Computed values

## ordered Hg$_{0.5}$Zn$_{0.5}$Te(100) surface (Pmn2$_1$), 8.9 Å thick film
r²SCAN results
IP: 5.30 eV

## InAl4PAs4 (R3m), Ge substituting for As (site 3 of 4), 1 in 16
PBEsol results
remark: doubtful: the moment doesn't fit the electron count, so bands are partly filled on this k-mesh
cell spin magnetic moment: 0.555 μB
maximum local spin moment: 0.073 μB

## CaGe$_2$NiRu (I$\bar{4}$m2)
r²SCAN results
density of states within about 0.4 eV of the Fermi energy: 0.396 states/eV per atom

## Ag$_6$CuPd$_5$Sn$_4$ (Fmm2)
r²SCAN results
density: 10.43 g/cc
⟨d$_{NN}$⟩: 2.802 Å
lattice parameter along the a axis: 9.350 Å
unit-cell edge length b: 11.87 Å
c: 9.858 Å
average distance d$_{avg}$ from Cu to the 12 nearest atoms: 2.860 Å

## Al$_3$NP$_2$ (P3m1), neutral antisite P on the Al sublattice (site 1 of 6), 48-atom supercell, referenced to the pure elements
r²SCAN results
energy of formation: 2.63 eV

## Cd$_2$HgPbSe$_4$ (I$\bar{4}$2m)
SOGGA results
electron effective mass: 1.11 mₑ

## ordered CsMg$_{0.5}$Cd$_{0.5}$Sb$_{0.5}$As$_{0.5}$ (I2$_1$2$_1$2$_1$)
PBEsol results
volume: 33.0 Å³/atom

## β-Ge3N4 (P63/m), Ni substituting for Ge, 4.17% Ni
PBEsol results
cell spin magnetic moment: 3.999 μB
maximum local spin moment: 1.709 μB

## CuLa$_2$NiO$_6$(11$\bar{2}$0) surface (R$\bar{3}$), 5.4 Å thick film
r²SCAN results
⟨d$_{NN}$⟩: 1.959 Å
slab thickness d between the centres of the outermost atoms: 4.828 Å
closest atom–atom distance: 1.829 Å

## Au$_8$BiCu$_4$ (C2/m), neutral Au vacancy defect (site 1 of 4), 26-atom supercell, referenced to the pure elements
HSE06 results
remark: doubtful: it includes the strain energy of another functional's geometry
energy of formation: 0.63 eV

## ordered Sn$_{0.0625}$Si$_{0.4375}$Ge$_{0.5}$ (Amm2), neutral antisite Sn on the Si sublattice (site 2 of 4), 32-site supercell
LDA results
calculated largest eigenvalue gap in the neighborhood of the Fermi level: 0.277 eV
calculated occupied-unoccupied gap: 0.277 eV

## ordered ZnSn$_{0.5}$Ge$_{0.5}$As$_2$ (I$\bar{4}$)
PBEsol results
polycrystalline transverse sound velocity: 2.542 km s⁻¹
θ$_D$^el: 292.9 K

## A15 Nb3Pt (Pm-3n), Pb substituting for Nb, 1 in 24
r²SCAN results
substitution energy E$_{sub}$: 1.20 eV

## calcium dialuminate (C2/c), C-for-O substitution (site 1 of 4), 1 out of 28
HSE06 results
calculated largest eigenvalue gap in the neighborhood of the Fermi level: 2.767 eV
calculated occupied-unoccupied gap: 2.767 eV
cell spin magnetic moment: 2 μB
maximum local spin moment: 1.029 μB

## ZnIn6SiN8 (P-42m), Sb substituting for Si, 1 in 4
HSE06 results
remark: doubtful: it includes the strain energy of another functional's geometry
substitution energy E$_{sub}$: 4.29 eV

## LaY2ScIn4 (R-3m), (11-20) surface, 13.1 Å film
vdW-DF3-opt1 results
remark: doubtful: it includes the strain energy of another functional's geometry
surface energy: 1.03 J m-2

## PdSi$_3$Sr (I4mm), Sn-for-Si substitution (5-fold site), 1 out of 27
optB88-vdW results
density of states within about 0.4 eV of the Fermi energy: 0.330 states/eV per atom

## S$_8$Zr$_5$ (C2/m), neutral Zr vacancy defect (site 1 of 3), Zr-rich environment, 26 atoms per supercell
PBEsol results
energy of formation: 2.75 eV

## O$_8$W$_3$ (P2/c)
r2SCAN+D3(BJ)-ATM results
density of states within about 0.4 eV of the Fermi energy: 0.408 states/eV per atom

## pseudobrookite O$_5$Sc$_2$Ti(001) surface, 10.0 Å thick film
r2SCAN+D3(BJ) results
IP: 7.67 eV

## wolframite-type gallium niobate(010) surface, 5.6 Å thick film
r²SCAN results
remark: doubtful: the cells may differ in a second way, such as a distortion that only some of them made, so their differences needn't come from the stated change
IP: 7.81 eV

## La$_8$Pd$_5$Pt (I$\bar{4}$), Li-for-Pd substitution (site 1 of 2), 1 out of 10
PBEsol results
substitution energy E$_{sub}$: 2.17 eV

## Al$_2$CaPt(11$\bar{2}$0) surface (R3m), 10.8 Å thick film
MS0 results
electron work function: 3.87 eV

## BaCaSi(010) surface (Pnma), 10.0 Å thick film
PBEsol results
surface energy: 0.69 J m-2

## B$_3$GaN$_4$ (P$\bar{4}$3m)
RPA@r2SCAN results
excess enthalpy over a mechanical mixture of F$\bar{4}$3m GaN and F$\bar{4}$3m BN: 353.8 meV per atom

## As$_2$Nb$_5$P$_4$Ta (P1), W-for-Ta substitution, 1 out of 4
HSE06 results
remark: doubtful: the cell isn't fully relaxed
substitution energy E$_{sub}$: 1.27 eV

## Mg$_3$Pd$_2$RhY$_3$ (P31m), neutral interstitial Mg, 27-site supercell
HSE06 results
density of states within about 0.4 eV of the Fermi energy: 0.540 states/eV per atom

## GaInMg$_6$Zn (P$\bar{6}$2c)
vdW-DF-C09 results
remark: doubtful: it includes the strain energy of another functional's geometry
ΔH$_f$: -0.11 eV atom⁻¹

## Rb2ThCl2I4 (C2/m)
HSE06 results
calculated largest eigenvalue gap in the neighborhood of the Fermi level: 4.231 eV
calculated occupied-unoccupied gap: 4.231 eV

## MgIr2O6 (P42/mnm)
PBEsol results
bulk modulus: 224 GPa

## AuCu$_2$NiSn$_2$(100) surface (C2/m), 6.5 Å thick film
HSE03 results
electron work function: 4.42 eV

## CaAuIn (Pnma), Pb substituting for In, 25% Pb
PBEsol results
density of states within about 0.4 eV of the Fermi energy: 0.458 states/eV per atom